DFT results

beta-GaS [P63/mmc] by r2SCAN+rVV10 => formation energy from the elements -0.77 eV/atom; vs experiment: formation enthalpy = -50 kcal/mol (298 K)
HfSc5N6 [No. 12] by r²SCAN => formation energy from the elements -2.20 eV/atom
BaRbPS4 [No. 62] by r2SCAN+rVV10 => formation energy from the elements -1.43 eV/atom
Ba3SrNb2O9 [P-3m1] by r²SCAN => formation energy from the elements -3.18 eV/atom
ordered CdTe0.25Se0.5S0.25 [No. 121] by HSE => formation energy from the elements -0.71 eV/atom
GaAuLi [No. 187] by r²SCAN => formation energy from the elements -0.44 eV/atom
Nb2F5 [No. 229] by r2SCAN+rVV10 => formation energy from the elements -3.06 eV/atom
GaMgAgTe3 [No. 21] by r2SCAN+rVV10 => formation energy from the elements -0.52 eV/atom
MgFeSn4 [I4/mcm] by r²SCAN => formation energy from the elements 0.07 eV/atom
Pd5Te7 [C2/m] by r²SCAN => formation energy from the elements -0.25 eV/atom
Ta3Ni2 [I4/mmm] by r²SCAN => formation energy from the elements -0.16 eV/atom
Y4O4S3 [No. 38] by r²SCAN => formation energy from the elements -3.17 eV/atom
α-zirconium monosilicide [No. 62] by r2SCAN+rVV10 => formation energy from the elements -1.00 eV/atom; vs experiment: formation enthalpy = -37 kcal/mol (FeB type, 298 K)
Al2RhLi [No. 225] by r²SCAN => formation energy from the elements -0.74 eV/atom
AuLaGe [No. 186] by r²SCAN => formation energy from the elements -0.98 eV/atom
ZnSO4 [F-43m] by HSE => formation energy from the elements -1.47 eV/atom; vs experiment: ZnSO4 (orthorhombic, Pnma): formation enthalpy = -980 kJ/mol
BiSr3P [No. 14] by r2SCAN+rVV10 => formation energy from the elements -1.16 eV/atom
Ba(IO3)2·H2O [No. 15] by r2SCAN+rVV10 => formation energy from the elements -1.17 eV/atom; vs experiment: formation enthalpy = -1337 kJ/mol for Ba(IO3)2(H2O), or -1.155 eV/atom (monoclinic, 298 K)
SnHfO4 [No. 65] by r2SCAN+rVV10 => formation energy from the elements -2.88 eV/atom
lanthanum diselenide [No. 14] by r2SCAN+rVV10 => formation energy from the elements -2.04 eV/atom
AlZnSbTe [No. 160] by HSE => formation energy from the elements -0.44 eV/atom
Ba15CaO4F24 [Cm] by r²SCAN => formation energy from the elements -3.90 eV/atom
CoLiN [No. 62] by r²SCAN => formation energy from the elements -0.26 eV/atom
YCo3 [Cmcm] by r²SCAN => formation energy from the elements -0.09 eV/atom